* CsLuSnS4 (P21/m): r2SCAN+rVV10 K0 34 GPa
* Heusler ScCu2Ga (Fm-3m): DFT-r2SCAN K0 119 GPa